DFT results

Crystal	Space group	Theory	Result
cadmium magnesium zinc oxide (Cd3MgZn2O6)	P31m	DFT-PBEsol	VRH shear modulus G 25.80 GPa; VRH Young's modulus 71.94 GPa; elastic stiffness constant C11 141.3 GPa; elastic stiffness constant C12 89.52 GPa; elastic stiffness constant C13 94.52 GPa
ordered Ta1.5Nb1.5Ge	R32	PET-OMAD-S (machine-learned potential)	VRH shear modulus G 71.08 GPa; VRH Young's modulus 187.2 GPa; elastic stiffness constant C11 260.2 GPa; elastic stiffness constant C12 119.1 GPa; elastic stiffness constant C13 131.6 GPa; elastic stiffness constant C33 247.6 GPa
Zn3SSeTe	Imm2	PET-OMat-S (machine-learned potential)	VRH shear modulus G 26.14 GPa; VRH Young's modulus 67.55 GPa; VRH Poisson's ratio 0.292; longitudinal sound velocity v_l (polycrystalline) 4.240 km/s; v_t (polycrystal) 2.298 km/s; Debye temperature (elastic) 263.6 K
tungsten molybdenum silicide (WMo2Si6)	C222	DFT-PBEsol	VRH shear modulus G 159.6 GPa; VRH Young's modulus 387.5 GPa; VRH Poisson's ratio 0.214; longitudinal sound velocity v_l (polycrystalline) 7.609 km/s; v_t (polycrystal) 4.588 km/s; Debye temperature (elastic) 638.3 K